Calculated properties

Q: What does rev-vdW-DF2 give for MoH2Cp2 adsorbed on Mo(111) (remark: some starts fell apart, so it may be short-lived)?
A: The largest Mo-H bond length inside the adsorbate is 1.91 Å.